Simulation summary

compound & space group & method & theoretical E$_g$ [eV] & experimental value \\
\hline
monoclinic NbOCl$_2$ & C2 & G0W0 with spin-orbit coupling & 2.3 & - \\
triclinic Zr$_3$TiNb$_4$O$_{12}$N$_4$ & P1 & HSE06 & 3.0 & - \\
rhombohedral KSbTe$_2$ & R$\bar{3}$m & r²SCAN+rVV10 & 1.0 & - \\
A-site-ordered perovskite SrCu$_3$Sn$_4$O$_{12}$ & - & r²SCAN+U & 2.1 & - \\
MnCo2Ni & Fm-3m & r2SCAN & 0.0 & - \\
Zn2Pt2SnO8 & Cmc21 & HSE06 & 3.1 & - \\
trigonal InPb$_2$ & P$\bar{3}$m1 & r2SCAN & 0.0 & - \\
trigonal W$_3$Se$_2$S$_4$ & P$\bar{3}$m1 & HSE06 & 1.3 & - \\
vaterite LuBO$_3$ & C2/c & HSE06 & 7.4 & - \\
Ga2Al4O9 & P-3c1 & HSE06 & 6.7 & - \\
Cs2CuSbSe4 & Fddd & HSE06 & 1.6 & - \\
K2TaNbO6 & R3m & G0W0 with spin-orbit coupling & 4.0 & KTa0.5Nb0.5O3 (alloy): band gap = 3.6 eV \\